HgRh₂NiC (P4/mmm) by MS1 -> formation energy 0.17 eV/atom
Ag₂ZnSiS₂Te₂ (Fmm2) by DFT-r2SCAN -> formation energy -0.34 eV/atom
ZrV₂N (P4/nmm) by DFT-PBEsol -> formation energy -0.95 eV/atom
SrZnOTe (Cmc2₁) by PBEsol+D3 (remark: doubtful: it includes the strain energy of another functional's geometry) -> formation energy -1.59 eV/atom
Hf₃Ga (Pm3̄n) by DFT (LDA) -> formation energy -0.25 eV/atom
Sc₂NiZn (Fm3̄m) by DFT-HSE06 (remark: doubtful: it includes the strain energy of another functional's geometry) -> formation energy -0.42 eV/atom
Y₂ZrIr₃ (P3̄m1) by DFT-HSE06 -> formation energy -0.90 eV/atom
Zr₂VAlN₂ (Imm2) by DFT-PBEsol -> formation energy -0.89 eV/atom
ordered Al₀.₅In₁.₅S₃ (Cm) by DFT-PBEsol -> formation energy -0.66 eV/atom
AgInSb (P4/nmm) by AM05 -> formation energy 0.04 eV/atom
Co₂PtNiAlSi (I2₁2₁2₁) by DFT-HSE06 -> formation energy -0.08 eV/atom
WRuRhPt (Pmmm) by r²SCAN-L -> formation energy -0.15 eV/atom